Task: estimate the ωB97M-V//ωB97X-D3(BJ) result for the gas-phase dissociation SbCl3(NMe3) → SbCl3 + NMe3 (remark: not checked against measurements).
Answer: bond dissociation energy at 0 K 0.64 eV

Task: estimate the r²SCAN with HSE06 band edges result for an Au_{i} center in fluorite CeO2 (remark: a further charge may be stable; a lower state may be missing).
Answer: highest stable charge 5 e and lowest stable charge 0.00 e

Q: What does RPBE give for an ordered alloy with As substituting for 1 of 8 P atoms in InP (F-43m) (neutral In8P7As supercell, space group F-43m, (111)[11-2] shear, all other stress components relaxed)?
A: The true shear stress (at 42% shear strain) is 4.07 GPa.

Task: estimate the harmonic transition-state theory on rev-vdW-DF2 result for IrF4(ads) → IrF3(ads) + F(ads) on the Ir(100) surface (remark: this method missed its lab check on barriers).
Answer: log10 of the forward rate constant in s⁻¹ (200 °C) 10.3, log10 of the forward rate constant in s⁻¹ (300 °C) 10.8, log10 of the forward rate constant in s⁻¹ (400 °C) 11.2 and log10 of the backward rate constant in s⁻¹ (300 °C, per site at unit coverages) 4.0

Task: estimate the r²SCAN+rVV10 result for the reaction Sn* + 4 F* + 2 Hdmae(g) → Sn vacancy + SnF2(dmae)2(g) + 2 HF(g) (dmae = 2-dimethylaminoethoxide) at a top Sn atom (originally bonded to 6 F) on (001) surface of SnF4 (cell area 1.65 nm²) (remark: this method missed its lab check on which materials etch).
Answer: overall reaction energy per atom removed 3.21 eV

Task: estimate the r²SCAN+rVV10//rev-vdW-DF2 result for the reaction SiH3CH3* → CH3* + SiH3* on Co/Si-terminated CoSi(100) precovered with 20.5 Co per nm² (1.17 nm² cell) (remark: the same calculation in rev-vdW-DF2 missed its lab check on clean surfaces' barriers; the energy of spin polarization is rev-vdW-DF2's; an adsorbed state may be short-lived; the path may rise further; only an estimate, as no saddle converged; the slab's lower magnetic state isn't used; further bonds break past the saddle).
Answer: reverse activation barrier from the separately adsorbed products 0.88 eV

Q: What does B3LYP-D4/C-PCM with no outer waters give for the aqueous species TeO(HO2)(OH)2⁻ (seesaw, singlet, ligand bound by 1 O, protonated at O; ligand, in any protonation state: peroxide)?
A: The highest harmonic wavenumber is 3750 cm-1.

Q: What does HSE06 give for Sn on La's site in hexagonal La2O3 (P-3m1) (charge -2, spin 1/2, about C1 symmetry, nucleus: O with 1 Sn at 2.31 Å and 3 La at 2.31 to 2.45 Å, 2.31 Å from the atom with the most spin, mean of 2 alike) (remark: this charge is never the stable one)?
A: The isotropic ¹⁷O hyperfine coupling a is -20.8 MHz, the axial ¹⁷O hyperfine coupling b (A∥ = a + 2b) is -9.68 MHz, the quadrupole coupling eQVzz/h of ¹⁷O is -1.75 MHz, the field-gradient asymmetry η is 0.70, the net spin on the atom (in its Voronoi cell) is 0.081 electrons and the net s spin on the atom (in its PAW sphere) is 0.003 electrons.

Task: estimate the ωB97X-D3(BJ) result for the gas-phase protonolysis of the Rh–Cp bond in CpRh(C2H4)2 by CH3CH2OH, giving Rh(CH3CH2O)(C2H4)2 + CpH.
Answer: Rh-O distance (new bond in the first product) 1.96 Å, Rh-O Mayer bond order (new bond in the first product) 0.63, Hirshfeld charge on the Rh in the first product 0.35 e, H-C distance (new bond in the second product) 1.11 Å and H-C Mayer bond order (new bond in the second product) 0.92

Q: What does transition-state theory with Eckart tunneling on ωB97M-V//ωB97X-D3(BJ) give for the gas-phase ligand exchange Ti(N(CH3)2)2Cl2 + Si2H6 → TiH(N(CH3)2)Cl2 + CH3N(CH3)SiH2SiH3 (remark: not checked against measurements)?
A: The log10 of the rate constant in cm³ molecule⁻¹ s⁻¹ (100 °C, high-pressure limit) is -23.7, the log10 of the rate constant in cm³ molecule⁻¹ s⁻¹ (200 °C, high-pressure limit) is -22.0, the log10 of the rate constant in cm³ molecule⁻¹ s⁻¹ (300 °C, high-pressure limit) is -20.9 and the log10 of the rate constant in cm³ molecule⁻¹ s⁻¹ (400 °C, high-pressure limit) is -20.1.

Q: What does HSE06 give for a Tc_{Si} center in β-Si3N4 (charge +1, spin 1, about Cs symmetry, nucleus: Si with 4 N at 1.71 to 1.75 Å, 3.13 Å from the atom with the most spin) (remark: the isotropic part lacks core polarization)?
A: The principal ²⁹Si hyperfine value (smallest in size) is -5.50 MHz, the principal ²⁹Si hyperfine value (middle in size) is -5.61 MHz and the principal ²⁹Si hyperfine value (largest in size) is -8.89 MHz.

Task: estimate the HSE06 ΔSCF on r²SCAN+rVV10 geometries result for a surface Zr atom (bonded to 7 O, and to O of the adsorbate; 1.2 Å below the adsorbate-free surface's top heavy atom) beside intact adsorbed dicobalt hexacarbonyl tert-butylacetylene on surface-hydroxylated m-ZrO2(-111) (4.5 OH_br/nm²) (coverage 0.75 × 10¹⁴ cm⁻²) (remark: its lab check passed, but had no case like this; its calibration, in a metal, may not carry over; at best metastable, as a reacted form is lower; less sure, as electrons probably drifted into a level that the hole pulls down; less sure for a transition metal in a compound).
Answer: core-level Zr 3d5/2 binding energy (from the vacuum level of the adsorbate-free surface, calibrated to one measured line) 186.67 eV

Task: estimate the DD-PBE0 on HSE06 geometries result for N on O's site next to Sr on Hf's site in HfZrO4 (Pc) (polar orthorhombic phase, Hf and Zr in alternate (001) planes, charge 0, spin 1/2, on the O site with 2 Hf and 1 Zr at a mean 2.11 Å, about C1 symmetry, nucleus: N with 1 O at 1.38 Å, 1 Hf at 2.17 Å, 1 Zr at 2.19 Å and 1 Sr at 2.70 Å, part of the defect and with the most spin).
Answer: isotropic ¹⁴N hyperfine coupling a 25.9 MHz, axial ¹⁴N hyperfine coupling b (A∥ = a + 2b) 38.8 MHz, quadrupole coupling eQVzz/h of ¹⁴N -6.58 MHz and net spin on the atom (in its Voronoi cell) 0.738 electrons

Task: estimate the r²SCAN on PBEsol geometries result for randomly distributed substitutional B on Al sites in cubic NiAl (Pm-3m) (24% of Al sites, equivalent to 11.8 per 100 total lattice sites) (remark: the lattice partly rebuilt itself on relaxing; not fully relaxed).
Answer: density of states at the Fermi level 0.34 states/(eV atom)

Task: estimate the optB88-vdW//rev-vdW-DF2 result for the decomposition of SiH2Cl* to SiH2* and Cl* on the Sc/Si-terminated (010) surface of ScSi indexed with c < a < b (remark: not checked against measurements).
Answer: reaction energy (each species adsorbed separately) -1.08 eV

Task: estimate the r²SCAN result for an O atom (bonded to 4 In; 3.11 Å from the defect) at an O vacancy with one H 2.6 Å away (charge -1; as H on metal; the missing O was bonded to 3 In; the metals nearest to the vacant site are In at 1.7 Å, In at 1.8 Å, In at 2.3 Å, In at 3.1 Å and Ga at 3.4 Å) in amorphous In-Ga-Zn-O (In:Ga:Zn = 2:1:1) (remark: not checked against measurements; a learned potential made the glass; it may ionize in a larger cell; metals trap two of the electrons, and in HSE06 such forms are almost never as stable as charge +1; without the cell's charged background, about 0.2 eV higher per unit of positive charge; with the core hole its sign may differ).
Answer: initial-state O 1s binding-energy shift (relative to its element's mean in the defect-free film) -0.31 eV and initial-state O 1s binding-energy shift (relative to the same atom without the defect) -0.07 eV

Task: estimate the PBEsol on HSE06 geometries result for In on Hf's site next to N on O's site in monoclinic HfO2 (P21/c) (charge -1, spin 1/2, on the O site with 3 Hf at a mean 2.08 Å, about C1 symmetry, nucleus: O with 4 Hf at 2.14 to 2.26 Å, 2.99 Å from the atom with the most spin) (remark: this charge is never the stable one; the sign means little, as η is near 1).
Answer: quadrupole coupling eQVzz/h of ¹⁷O -0.73 MHz

Q: What does HSE06 on r²SCAN geometries give for an O atom (bonded to 3 In and 1 Ga at 1.85 to 2.28 Å) in amorphous oxide of In and Ga in the atomic ratio 2:1 (pristine structure from quench run 6) (remark: such values missed their lab check; a learned potential made the glass)?
A: The quadrupole coupling C_Q of ¹⁷O is -3.24 MHz.

Task: estimate the PBEsol ΔSCF on r²SCAN+rVV10 geometries result for a C atom (in a molecule with no bond to the surface; bonded to H, 2 C and Ir; C-C 1.43 to 1.52 Å, C-Ir 2.12 Å; one of 4 alike) of intact adsorbed (1,5-cyclooctadiene)(ethylcyclopentadienyl)iridium on hydroxylated α-cristobalite SiO2(101) (single silanols, 4.9 OH/nm²) (coverage 0.61 × 10¹⁴ cm⁻²) (remark: not checked against measurements).
Answer: core-level C 1s binding-energy shift (relative to C bonded to H, 2 C and Ir in gaseous Ir(EtCp)(cod), a mean over 4 such atoms) 0.12 eV

Q: What does PBEsol on rescaled r²SCAN geometries give for the substitutional Cu-Cu pair on Ru sites in cubic RuAl (Pm-3m) (CsCl structure, 108-atom host supercell) (remark: not checked against measurements)?
A: The binding energy (of the most stable configuration found, positive if they attract) is 0.017 eV.

Task: estimate the LAK on r²SCAN geometries result for an In atom (with a share of the trapped electrons; neighbours O at 2.18, 2.22, 2.31, 2.40 and 2.51 Å; nearest metal Ga at 2.86 Å; 1.98 Å from the defect) at an O vacancy with one H 2.1 Å away (charge -1; as H on metal; the missing O was bonded to 2 In and 1 Ga; the metals nearest to the vacant site are Ga at 1.6 Å, In at 2.0 Å, In at 2.2 Å, In at 3.7 Å and Ga at 3.7 Å) in amorphous In-Ga oxide (In:Ga = 1:1) (remark: such values missed their lab check, which had only other elements; a learned potential made the glass; it may ionize in a larger cell; metals trap two of the electrons, and in HSE06 such forms are almost never as stable as charge +1).
Answer: quadrupole coupling C_Q of ¹¹⁵In 299 MHz and field-gradient asymmetry η 0.23

Task: estimate the HISS result for O-vacancy defect near the interface between GeO2 and Ge(001) (4.1 Å deep in amorphous GeO2 measured from interface 1, site bonded to 2 Ge atoms, Fermi level at the VBM of Ge, O2 molecules as reservoir) (remark: one site in one model; not checked against measurements).
Answer: formation energy (charge 0) 3.49 eV

Q: What does rev-vdW-DF2 give for gaseous Li2(C10H18N3)2 (C10H18N3 has SMILES CN(C)Cc1ccc(CN(C)C)[n-]1) (from the crystal with space group P21/c, 4 formula units per primitive cell)?
A: The dipole moment is 0.02 D, the mean Li-N bond length is 2.081 Å and the mean bridged Li-Li distance is 2.527 Å.

Task: estimate the G0W0@ωB97X-D3(BJ)//ωB97X-D3(BJ) result for gaseous NbO(OH)(OiPr)2 (name: hydroxodiisopropoxooxoniobium) (remark: not checked against measurements).
Answer: binding energy of occupied level 13 (counted from the highest, with levels of like energy grouped) 15.7 eV, binding energy of occupied level 14 (counted from the highest, with levels of like energy grouped) 16.4 eV, binding energy of occupied level 15 (counted from the highest, with levels of like energy grouped) 16.8 eV, binding energy of occupied level 16 (counted from the highest, with levels of like energy grouped) 19.4 eV, binding energy of occupied level 17 (counted from the highest, with levels of like energy grouped) 19.5 eV and binding energy of occupied level 18 (counted from the highest, with levels of like energy grouped) 22.6 eV